First-principles data

bismuth selenochloride (R3m) | PBEsol+D3(BJ) | theoretical smallest direct gap: 1.108 eV
Rh<sub>3</sub>Al (P4/mbm) | PBEsol | phonon-limited resistivity at 300 K: 18.0 μΩ cm
dicobalt carbide (Pnnm), -2.4% uniaxial deformation along [100] | HSE06 | theoretical band gap: 0.00 eV
Fr<sub>2</sub>KLaI<sub>6</sub> (Fm-3m) | r²SCAN | lattice constant a: 12.97 Å | density: 4.217 g/cm³ | mean distance to the nearest neighbour: 3.453 Å | mean distance from Fr to its 12 nearest neighbours: 4.587 Å
SrLaAg2Ga2 (P-3m1), -1.2% uniaxial strain along [11-20] | MS-B86bl | density of states within about 0.2 eV of the Fermi level: 0.847 states/eV per atom | energy relative to the unstrained cell: 2.757 meV/atom | uniaxial stress, positive in tension: -1.380 GPa
In2Ga2PSb3 (P3m1), +1.6% uniaxial strain along [0001], other dimensions held | PET-OMAD-S (machine-learned potential) | lowest optical phonon at the zone centre (negative if imaginary): 28.43 cm⁻¹
IrRh<sub>2</sub> (Immm) | r²SCAN | volume: 13.9 Å³ per atom
TiMo<sub>3</sub> (P4/mmm) | vdW-DF2 | density of states within about 0.2 eV of the Fermi level: 0.891 states/eV per atom | mean Fermi velocity: 5.031 10⁵ m/s
MgTi2Zn (P4mm) | r²SCAN | volume: 17.3 Å³ per atom
Sc<sub>3</sub>In<sub>2</sub>GaN<sub>6</sub> (P3m1) | PET-MAD-S 1.6 (machine-learned potential) | formation energy: -1.08 eV per atom
CsRbNaAlH<sub>6</sub> (F-43m) | AM05 | volume: 15.0 Å³ per atom
YScIn<sub>2</sub>N<sub>4</sub> (P2/m), +2.4% equibiaxial strain in (001), other strain components zero | r²SCAN | mean distance to the nearest neighbour: 2.356 Å | shortest distance from N to its first shell of neighbours: 2.326 Å | longest distance from N to its first shell of neighbours: 2.434 Å